{"compound": "Cr4AuGaC2 (chromium gold gallium carbide)", "space_group": "P-6m2, no. 187", "system": "Se_C, 1/8 substitution", "method": "PBEsol+DMFT", "largest local d moment surviving at long times in the paramagnet [Bohr magnetons]": 2.552, "max. d-shell μ_inst [Bohr magnetons]": 3.088}
{"compound": "Mo5Ir4Rh", "space_group": "P4/mmm", "system": "(110) surface, 7.7 Å film", "method": "HSE06", "E_vac − EF [eV]": 4.66}
{"compound": "AgCd2BSe4", "space_group": "I-4", "method": "PBEsol", "C33 [GPa]": 81.47, "C44 [GPa]": 25.28, "Γ-point frequency of the computational cell's topmost phonon branch [cm⁻¹]": 547.7, "Poisson's ratio (Hill)": 0.358, "speed of sound (longitudinal, polycrystalline) [km s⁻¹]": 3.948, "transverse elastic wave velocity in the polycrystal [km s⁻¹]": 1.855}
{"compound": "Ba2Rh intermetallic", "space_group": "P-3m1, no. 164", "system": "(11-20)-oriented surface, slab thickness = 8.8 Å", "method": "HSE06", "remark": "doubtful", "mean density of states in a window of roughly ±0.2 eV centred on EF [states/eV per atom]": 0.742}
{"compound": "FePd2Cu intermetallic", "space_group": "P4/mmm, no. 123", "system": "(110)-oriented surface, slab thickness = 3.8 Å", "method": "r2SCAN", "mean density of states in a window of roughly ±0.2 eV centred on EF [states/eV per atom]": 0.649, "near-EF spin polarization [%]": -56.88, "largest atomic spin magnetic moment [Bohr magnetons]": 3.473}
{"compound": "ordered Hf0.6Ti0.4S2", "system": "P_S (site 3 of 5) in a sheet, 1/20 substitution", "method": "N12", "remark": "doubtful", "E_vac − EF [eV]": 6.13}
{"compound": "Ti2Hf2SSe7", "space_group": "P3m1, no. 156", "system": "neutral Ti_Hf (next to 3 S and 3 Se), 36-atom supercell", "method": "r2SCAN+D3(BJ)", "mean outward NN displacement Δr around the defect [angstrom]": -0.075, "largest displacement magnitude among host-lattice atoms [angstrom]": 0.088}
{"compound": "TaPd7", "space_group": "C2/m", "system": "Ag substituting for Pd (next to 8 Pd and 4 Ta), 1 in 28", "method": "PET-MAD-S 1.6 (machine-learned potential)", "substitution energy [eV]": 1.05}
{"compound": "InGaB2As4", "space_group": "P1", "method": "r2SCAN", "ΔEf [eV per atom]": -0.06}
{"compound": "gamma-AlTi", "method": "WC", "mean density of states in a window of roughly ±0.4 eV centred on EF [states/eV per atom]": 0.890}
{"compound": "Ag8Cu intermetallic", "system": "(001)-oriented film, ~11 Å slab cut parallel to {311} of the cubic parent structure, with Au occupying the outermost Ag sites", "method": "PBEsol", "mean NN distance [angstrom]": 2.723, "geometric thickness (center to center of the outermost atoms) [angstrom]": 9.205, "first-neighbor distance from a substitutional site to the film's host atoms [angstrom]": 2.753}
{"compound": "Rh4CuZn3 intermetallic", "space_group": "I4/mmm, no. 139", "method": "SOGGA", "mean density of states in a window of roughly ±0.4 eV centred on EF [states/eV per atom]": 1.132}
{"compound": "ScPd7Ga2", "space_group": "I4/mmm", "system": "(100) surface, 6.0 Å film", "method": "HISS", "remark": "doubtful: it includes the strain energy of another functional's geometry", "surface formation energy [J/m^2]": 1.52}
{"compound": "Rb4Au2SbBi", "space_group": "Amm2, no. 38", "system": "Mn_Au, 1/8 substitution", "method": "MACE-MPA-0 (machine-learned potential)", "substitution energy [eV]": 1.54}
{"compound": "K2TiF5 (potassium titanium fluoride)", "space_group": "Immm, no. 71", "system": "(100)-oriented surface, slab thickness = 4.0 Å", "method": "PBEsol", "EA [eV]": 1.52}
{"compound": "Ti3Zn2O (titanium zinc oxide)", "space_group": "P4132, no. 213", "system": "Cu_Zn, 1/8 substitution", "method": "LDA", "mean density of states in a window of roughly ±0.4 eV centred on EF [states/eV per atom]": 0.859}